Calculated properties

Task: estimate the MS2 result for a freestanding sheet of MoSe$_{2}$ (molybdenum(IV) selenide) (+0.75% biaxial strain in its plane).
Answer: conduction band minimum below the vacuum level 4.1 eV

Task: estimate the PBEsol result for a sheet of Al2BN3 (+1% biaxial strain in its plane).
Answer: conduction band minimum below the vacuum level 2.2 eV

Q: What does LDA give for a sheet of WMoS4 (-0.75% uniaxial strain in its plane, at right angles to a shortest lattice vector)?
A: The conduction band minimum below the vacuum level is 4.4 eV.

Q: What does HSEsol give for a freestanding sheet of GaSe (gallium(II) selenide) (+0.8% uniaxial strain along a shortest lattice vector)?
A: The conduction band minimum below the vacuum level is 3.5 eV.

Q: What does LDA give for a freestanding sheet of HgGeBr$_{6}$?
A: The conduction band minimum below the vacuum level is 5.5 eV.

Q: What does HSE06 give for a freestanding sheet of ZrSe$_{2}$ (zirconium(IV) selenide) (on the lattice of PtSe2)?
A: The conduction band minimum below the vacuum level is 5.0 eV.

Q: What does LDA give for a sheet of InB2N3 (+1.5% uniaxial strain in its plane, at right angles to a shortest lattice vector)?
A: The conduction band minimum below the vacuum level is 2.2 eV.

Task: estimate the PBE result for a freestanding sheet of AuCl (gold monochloride) (remark: doubtful).
Answer: conduction band minimum below the vacuum level 3.6 eV

Task: estimate the HSE06@PBE result for a freestanding sheet of SnO (stannous oxide) (+1% uniaxial strain in its plane, at right angles to a shortest lattice vector).
Answer: conduction band minimum below the vacuum level 2.7 eV

Q: What does PBEsol give for a 2D form of Ge₂SbAlS₅ (remark: doubtful)?
A: The conduction band minimum below the vacuum level is 4.2 eV.

Task: estimate the HSE06@PBE result for a freestanding sheet of Mo$_{2}$S$_{3}$Se (+1.5% uniaxial strain along a shortest lattice vector, other dimensions held) (remark: doubtful).
Answer: conduction band minimum below the vacuum level 3.7 eV

Task: estimate the r2SCAN result for a sheet of Ge4P2BrCl (+6% uniaxial strain in its plane, at right angles to a shortest lattice vector, other dimensions held) (remark: doubtful).
Answer: conduction band minimum below the vacuum level 4.3 eV

Q: What does HSEsol give for a freestanding sheet of Mo$_{3}$WO$_{12}$ (remark: doubtful)?
A: The conduction band minimum below the vacuum level is 8.0 eV.

Q: What does PBE give for a freestanding sheet of Bi$_{2}$Sb$_{2}$Te$_{3}$Se$_{3}$?
A: The conduction band minimum below the vacuum level is 4.9 eV.

Task: estimate the PBE+D4 result for a freestanding sheet of GaTe (gallium(II) telluride).
Answer: conduction band minimum below the vacuum level 3.8 eV

Task: estimate the r2SCAN result for a freestanding sheet of TiS$_{2}$ (titanium(IV) sulfide).
Answer: conduction band minimum below the vacuum level 5.8 eV

Task: estimate the r2SCAN result for a freestanding sheet of PbO (lead monoxide) (+2.4% uniaxial strain in its plane, at right angles to a shortest lattice vector).
Answer: conduction band minimum below the vacuum level 1.8 eV

Q: What does PBE+SOC give for a freestanding sheet of GeTe (germanium monotelluride) (-1% biaxial strain in its plane)?
A: The conduction band minimum below the vacuum level is 3.4 eV.

Task: estimate the MS2 result for a freestanding sheet of Mo$_{2}$Se$_{3}$S (remark: doubtful).
Answer: conduction band minimum below the vacuum level 4.3 eV

Task: estimate the LDA result for a freestanding sheet of Bi$_{2}$MnS$_{4}$.
Answer: conduction band minimum below the vacuum level 5.0 eV

Task: estimate the PBEsol result for a freestanding sheet of W$_{2}$S$_{3}$Se (remark: doubtful).
Answer: conduction band minimum below the vacuum level 3.5 eV

Q: What does LAK give for a freestanding sheet of PbSe (lead(II) selenide) (-1% biaxial strain in its plane)?
A: The conduction band minimum below the vacuum level is 2.6 eV.

Task: estimate the optB88-vdW result for a sheet of Pt3CdSe4 (on the lattice of Pt3GeSe4) (remark: doubtful).
Answer: conduction band minimum below the vacuum level 5.2 eV

Task: estimate the r2SCAN result for a freestanding sheet of Al$_{2}$Bi$_{2}$As$_{3}$I$_{3}$ (on the lattice of Bi2Al2As3Br3) (remark: doubtful).
Answer: conduction band minimum below the vacuum level 3.9 eV

Q: What does r2SCAN+D3(BJ)-ATM give for a sheet of ScSbTe2Se (remark: doubtful)?
A: The conduction band minimum below the vacuum level is 4.6 eV.

Q: What does LDA give for a freestanding sheet of TlI (thallous iodide)?
A: The conduction band minimum below the vacuum level is 2.8 eV.

Q: What does HSE06 give for a sheet of MoTe2?
A: The conduction band minimum below the vacuum level is 3.7 eV.

Task: estimate the LDA result for a freestanding sheet of Ni$_{2}$CdBr$_{6}$ (+2% uniaxial strain in its plane, at right angles to a shortest lattice vector).
Answer: conduction band minimum below the vacuum level 5.4 eV

Q: What does PBE give for a freestanding sheet of ZnO (zinc(II) oxide)?
A: The conduction band minimum below the vacuum level is 3.6 eV.

Q: What does PBE+SOC give for a freestanding sheet of Bi$_{2}$CdSe$_{4}$?
A: The conduction band minimum below the vacuum level is 5.1 eV.

Task: estimate the PBEsol result for a sheet of In2SbCl (remark: doubtful).
Answer: conduction band minimum below the vacuum level 3.9 eV

Q: What does PBEsol give for a freestanding sheet of PtSe$_{2}$ (platinum(IV) selenide) (+2% uniaxial strain in its plane, at right angles to a shortest lattice vector)?
A: The conduction band minimum below the vacuum level is 4.4 eV.